DFT results

compound  space group  case  experiment  theory  remark  result
Ta  Im-3m, no. 229  (210) surface, off-cut from (110), not reconstructed  Ta (Im-3m): mean surface energy = 2.5 J/m² (at the melting point)  DFT (PBEsol)  not checked against measurements  surface energy 2.8 J/m2
free-standing cubic (P-43m) HfO₂(111) slab with 5 cation layers  -  both faces clean, not allowed to lower its symmetry  -  LDA on r2SCAN+rVV10 geometries  not checked against measurements; keeps its phase only while its symmetry is held  surface energy (mean of both faces) 1.4 J/m2; energy relative to the bulk monoclinic (P21/c) phase 522.0 meV per cation; magnitude of the difference between its faces' vacuum levels 0.05 eV
freestanding (100)-oriented antipolar Pbca ZrO₂ thin film with a thickness of 6 cation layers  -  indexing cell 10.1 Å × 5.3 Å × 5.1 Å, O-to-NH substitution density of 1 per 27 Å² per side  -  one-shot HSE06 on r2SCAN+rVV10 orbitals and geometries  not checked against measurements  surface energy (mean of both faces, relative to the crystal and free NH3 and H2O at 0 K) 2.5 J/m2; energy relative to the bulk monoclinic (P21/c) phase and free NH3 and H2O at 0 K 742.5 meV per cation; energy of the crystal that it was cut from relative to the bulk monoclinic (P21/c) phase 54.5 meV per cation; energy change from the bare film (per O replaced by NH, taking up NH3 and giving off H2O, negative if favorable) 1.196 eV
unsupported 8-cation-layer Hf₀.₅Zr₀.₅O₂ (011) slab cleaved from the centrosymmetric orthorhombic Pbcn phase  -  hkl relative to a 4.9 Å × 5.7 Å × 5.2 Å cell, alternating Hf and Zr cation planes, unpassivated  -  one-shot HSE06 on r2SCAN+rVV10 orbitals and geometries  not checked against measurements  surface energy (mean of both faces) 1.6 J/m2; energy relative to the bulk monoclinic (P21/c) phase 559.7 meV per cation; energy of the crystal that it was cut from relative to the bulk monoclinic (P21/c) phase 82.2 meV per cation
a free-standing (100) film of 3 cation layers cut from β (C2/m) Ga2O3  -  indexed on a 12.2 × 3.0 × 5.8 Å cell, bare  -  LDA on r2SCAN+rVV10 geometries  not checked against measurements  surface energy (mean of both faces) 1.0 J/m2; energy relative to the bulk β (C2/m) phase 385.6 meV per cation; magnitude of the difference between its faces' vacuum levels 1.86 eV
free-standing α-Al₂O₃(01-12) thin film (corundum, R-3c, 14 cation layers)  -  indices based on a 4.8 × 4.8 × 13.0 Å unit cell, bare surfaces  -  r2SCAN on r2SCAN+rVV10 geometries  not checked against measurements  surface energy (mean of both faces) 2.0 J/m2; energy relative to the bulk α (corundum, R-3c) phase 211.5 meV per cation; magnitude of the difference between its faces' vacuum levels 0.00 eV
free-standing rutile (P42/mnm) TiO₂(110) slab with 6 cation layers  -  2×1 surface cell, no adsorbates  -  LDA on r2SCAN+rVV10 geometries  not checked against measurements  surface energy (mean of both faces) 0.8 J/m2; magnitude of the difference between its faces' vacuum levels 0.00 eV